{"compound": "PdNi3Ti2Si2", "space_group": "Pmm2", "method": "DFT-PBE", "mean density of states in a window of roughly ±0.2 eV centred on EF [states/eV per atom]": 0.559}
{"compound": "ErGa2", "space_group": "P6/mmm", "system": "-0.5% isotropic strain within the (10-10) plane", "method": "DFT (LDA)", "mean density of states in a window of roughly ±0.2 eV centred on EF [states/eV per atom]": 4.553, "mean Fermi speed [10⁵ m/s]": 0.664, "near-EF spin polarization [%]": -89.43, "largest atomic spin magnetic moment [μB]": 2.417}
{"compound": "HfZrV2Si4", "space_group": "Pmm2", "system": "in the HfZrTi2Si4 lattice", "method": "DFT-PBE", "mean density of states in a window of roughly ±0.2 eV centred on EF [states/eV per atom]": 0.536}
{"compound": "Hf3Ge2", "space_group": "P4/mbm", "method": "optB88-vdW", "mean density of states in a window of roughly ±0.2 eV centred on EF [states/eV per atom]": 0.710}
{"compound": "Pd2Ni2SiGe3", "space_group": "Pm", "system": "uniaxial strain ε = +1.5% along [100]", "method": "DFT-r2SCAN", "mean density of states in a window of roughly ±0.2 eV centred on EF [states/eV per atom]": 0.344, "E(ε) − E(0) [meV per atom]": 1.726, "longitudinal stress in uniaxial tension (+) or compression (−) [GPa]": 2.313}
{"compound": "Cs2AuAlI6", "space_group": "P4/mmm", "method": "DFT-PBEsol", "mean density of states in a window of roughly ±0.2 eV centred on EF [states/eV per atom]": 0.106}
{"compound": "NiSi", "space_group": "Pmmn", "system": "at 8 GPa", "method": "vdW-DF-cx", "mean density of states in a window of roughly ±0.2 eV centred on EF [states/eV per atom]": 0.273, "mean Fermi speed [10⁵ m/s]": 5.850}
{"compound": "lanthanum dialuminide (LaAl2)", "space_group": "P6/mmm", "method": "SCAN", "mean density of states in a window of roughly ±0.2 eV centred on EF [states/eV per atom]": 0.515, "mean Fermi speed [10⁵ m/s]": 5.127}
{"compound": "cubic Heusler Mn3Ga", "system": "-1% isotropic strain within the (001) plane", "method": "DFT-PBE", "remark": "not the ground state; doubtful", "mean density of states in a window of roughly ±0.2 eV centred on EF [states/eV per atom]": 1.076, "near-EF spin polarization [%]": -23.69}
{"compound": "IrPd2Au3", "space_group": "C2/m", "system": "-2.4% isotropic strain within the (100) plane", "method": "BLYP", "mean density of states in a window of roughly ±0.2 eV centred on EF [states/eV per atom]": 0.919, "mean in-plane stress (negative in compression) [GPa]": -3.736}
{"compound": "TiW", "space_group": "Pm-3m", "system": "+2.4% [111] uniaxial strain, lateral dimensions fixed", "method": "RPBE", "mean density of states in a window of roughly ±0.2 eV centred on EF [states/eV per atom]": 1.777, "mean Fermi speed [10⁵ m/s]": 4.196, "E(ε) − E(0) [meV per atom]": 6.796, "longitudinal stress in uniaxial tension (+) or compression (−) [GPa]": 5.843}
{"compound": "BiSc2InN4", "space_group": "P4/mmm", "system": "+2% (001) biaxial strain, out-of-plane dimension fixed", "method": "DFT-PBEsol", "mean density of states in a window of roughly ±0.2 eV centred on EF [states/eV per atom]": 0.132, "E(ε) − E(0) [meV per atom]": 11.81, "mean in-plane stress (negative in compression) [GPa]": 7.389}
{"compound": "Ag6O2ClI", "space_group": "P4/mmm", "method": "DFT-PBE", "remark": "doubtful", "mean density of states in a window of roughly ±0.2 eV centred on EF [states/eV per atom]": 0.098}
{"compound": "zirconium monosulfide (ZrS)", "space_group": "P63/mmc", "method": "DFT-PBEsol", "mean density of states in a window of roughly ±0.2 eV centred on EF [states/eV per atom]": 0.391, "mean Fermi speed [10⁵ m/s]": 3.831}
{"compound": "InBSb2", "space_group": "P-4m2", "method": "revPBE", "remark": "doubtful", "mean density of states in a window of roughly ±0.2 eV centred on EF [states/eV per atom]": 0.129}
{"compound": "hexagonal nickel(II) sulfide", "method": "PW91", "mean density of states in a window of roughly ±0.2 eV centred on EF [states/eV per atom]": 0.622, "mean Fermi speed [10⁵ m/s]": 3.649}
{"compound": "La2WS6", "space_group": "R-3", "method": "rSCAN", "remark": "doubtful", "mean density of states in a window of roughly ±0.2 eV centred on EF [states/eV per atom]": 0.093}
{"compound": "Ti6BiSb", "space_group": "P-6m2", "method": "DFT (LDA)", "mean density of states in a window of roughly ±0.2 eV centred on EF [states/eV per atom]": 1.517}
{"compound": "Ni3Ag3Sn2", "space_group": "Pmm2", "method": "DFT-r2SCAN", "mean density of states in a window of roughly ±0.2 eV centred on EF [states/eV per atom]": 0.560}
{"compound": "TiCoGa5", "space_group": "P4/mmm", "system": "+1% uniaxial strain along [001]", "method": "rev-vdW-DF2", "mean density of states in a window of roughly ±0.2 eV centred on EF [states/eV per atom]": 0.409, "E(ε) − E(0) [meV per atom]": 0.152, "longitudinal stress in uniaxial tension (+) or compression (−) [GPa]": 1.310}
{"compound": "Mo4Al2CN", "space_group": "P-3m1", "method": "MS2", "mean density of states in a window of roughly ±0.2 eV centred on EF [states/eV per atom]": 0.817}
{"compound": "RuNiAl2", "space_group": "P4/mmm", "system": "+2% isotropic strain within the (110) plane", "method": "rSCAN", "mean density of states in a window of roughly ±0.2 eV centred on EF [states/eV per atom]": 0.338, "mean Fermi speed [10⁵ m/s]": 5.430}
{"compound": "trigonal barium disilicide", "system": "shear strain of +1.5% between the [11-20] and [0001] directions", "method": "PBE+D3", "mean density of states in a window of roughly ±0.2 eV centred on EF [states/eV per atom]": 0.264, "E(ε) − E(0) [meV per atom]": 0.892, "τ_shear [GPa]": 0.748}
{"compound": "MoReSe4", "space_group": "P-6m2", "system": "on the lattice of MoReS4", "method": "rev-vdW-DF2", "mean density of states in a window of roughly ±0.2 eV centred on EF [states/eV per atom]": 0.461}
{"compound": "vanadium diselenide (VSe2)", "space_group": "P-3m1", "method": "PBE+D3(BJ)", "mean density of states in a window of roughly ±0.2 eV centred on EF [states/eV per atom]": 0.708, "mean Fermi speed [10⁵ m/s]": 3.230, "near-EF spin polarization [%]": 0.27, "largest atomic spin magnetic moment [μB]": 0.355, "direction-averaged Drude plasma frequency [eV]": 3.504, "ab-plane unscreened plasma frequency [eV]": 3.963}
{"compound": "EuZn2CSe", "space_group": "P3m1", "system": "-2% isotropic strain within the (0001) plane", "method": "DFT-PBE", "remark": "doubtful", "mean density of states in a window of roughly ±0.2 eV centred on EF [states/eV per atom]": 0.340, "near-EF spin polarization [%]": 96.98}
{"compound": "PbTi4C3Ge2", "space_group": "R3m", "system": "at 6 GPa", "method": "r²SCAN+rVV10", "mean density of states in a window of roughly ±0.2 eV centred on EF [states/eV per atom]": 0.369}
{"compound": "In2PSb", "space_group": "C222", "system": "in the In2AsSb lattice", "method": "DFT-PBEsol", "mean density of states in a window of roughly ±0.2 eV centred on EF [states/eV per atom]": 0.442, "mean Fermi speed [10⁵ m/s]": 8.866}
{"compound": "Zr2InS3", "space_group": "P-3m1", "method": "DFT (LDA)", "mean density of states in a window of roughly ±0.2 eV centred on EF [states/eV per atom]": 0.479}
{"compound": "CuSnO2", "system": "ultrathin sheet, both in-plane lattice constants changed by +2.25%", "method": "DFT (LDA)", "remark": "doubtful: the average over energy may be far from the value at the Fermi level itself, and can even change the other way", "mean density of states in a window of roughly ±0.2 eV centred on EF [states/eV per atom]": 0.328}
{"compound": "VSnS2Se2", "space_group": "P-3m1", "method": "PBE+D3(BJ)", "mean density of states in a window of roughly ±0.2 eV centred on EF [states/eV per atom]": 0.568, "near-EF spin polarization [%]": 67.87, "largest atomic spin magnetic moment [μB]": 1.286}
{"compound": "Y2CO", "space_group": "R-3m", "method": "DFT-PBEsol", "remark": "doubtful", "mean density of states in a window of roughly ±0.2 eV centred on EF [states/eV per atom]": 0.127}